formula  symmetry  system  theory  lattice constant a [Å]  lattice constant c [Å]  density [g/cm³]  mean distance to the nearest neighbour [Å]  shortest distance from Mg to its first shell of neighbours [Å]  longest distance from Mg to its first shell of neighbours [Å]
tetragonal MgHg2Te3  I-4m2  -2.4% uniaxial strain parallel to [110]  DFT-PBEsol  4.577  19.50  6.572  2.800  2.785  2.785